Crystal & Space group & Functional & Density ρ [g cm⁻³] & E$_{coh}$ [eV per atom] \\
\hline
Au$_{3}$Bi$_{2}$K$_{3}$ & #166 & r2SCAN+rVV10 & 7.77 & 2.82 \\